Calculations on Y6As5S (C2/m) (+2% biaxial strain in the (001) plane) with PBEsol yield an average volume per atom of 23.7 Å3/atom.

With HSE06, we obtain for As4 Ga4 Hg1 S1 (R3m, no. 160) ((10-10) plane strained biaxially by +1.2%) a unit-cell edge length c of 50.44 Å, a mass density of 5.666 g/cc, an average nearest-neighbor distance of 2.444 Å, a minimum first-shell distance around Hg of 2.573 Å, a longest Hg bond length in the first coordination shell of 2.626 Å and an ε⊥ (normal to the (10-10) plane) of -0.745 %.

With PET-OMAD-S (machine-learned potential), we obtain for Pb2 Si1 Sn3 (P3m1, no. 156) a bulk modulus of 38 GPa.

Calculations on Pu4 S3 Se1 (Pm-3m, no. 221) ((001) plane strained biaxially by +2.4%) with HSEsol yield a calculated band gap of 0.00 eV.

Calculations on FePt3Co8 (P2/m) with PBEsol yield a mass density of 13.06 g/cc, an average nearest-neighbor distance of 2.540 Å, a cell parameter a of 5.113 Å, a unit-cell parameter b of 3.613 Å, a unit-cell edge length c of 8.065 Å and a ∠(a, c) of the conventional cell of 108.3 deg.

With PBEsol, we obtain for Ge3 La4 Se3 Y2 (P-1, no. 2) a formation energy per atom of -1.43 eV per atom.

Calculations on Au2 Cd1 Ga2 La1 (P-3m1, no. 164) with SCAN yield a density of states N(E) averaged over approximately EF ± 0.2 eV of 0.457 states/eV per atom.

With PBEsol, we obtain for Fe2 Ga1 Mn4 Sn1 (Pmmm, no. 47) a density of states N(E) averaged over approximately EF ± 0.2 eV of 0.881 states/eV per atom, a spin polarisation in the vicinity of the Fermi level of 14.15 %, a G_Hill of 60.33 GPa, an E_VRH of 161.2 GPa, a largest on-site spin moment of 2.256 μB and a VRH Poisson's ratio of 0.336.

Calculations on Al1 Ga1 In2 Zr4 (Cmmm, no. 65) ((001) plane strained biaxially by -2%) with r²SCAN+D3(BJ) yield a mean in-plane stress (negative in compression) of -4.308 GPa.

Calculations on Al3 As2 B4 P5 (Imm2, no. 44) with r2SCAN yield an average volume per atom of 15.7 Å3/atom.

With LDA, we obtain for carbon dioxide (Pnma, no. 62) (pressurized to 1 GPa) a harmonic average of the effective mass of holes over crystal directions of 3.744 m_e.

With rev-vdW-DF2, we obtain for H6 N4 Ni1 O4 (C2/m, no. 12) an average volume per atom of 9.5 Å3/atom.